Calculated properties

HSE06 predicts that YAuTe2 in P-421m, No. 113 has a calculated Eg (direct) of 0.85 eV.

r²SCAN+D4 gives NH4Br3 in Pnma, No. 62 a calculated Eg (direct) of 2.53 eV.

r²SCANh predicts that MgCd2WO6 in C2/m, No. 12 has a calculated Eg (direct) of 3.79 eV, a density of 7.69 g/cm^3 and an energy relative to the most stable decomposition products of 25 meV per atom.

HSE06 predicts that Ba2Sn in Pnma, No. 62 has a calculated Eg (direct) of 0.37 eV.